DFT results

Task: estimate the rev-vdW-DF2 result for CCC(ads) on Rh(211).
Answer: shortest C-Rh distance (adsorbate C, surface Rh) 1.92 Å and longest carbon-carbon bond length in the adsorbate 1.42 Å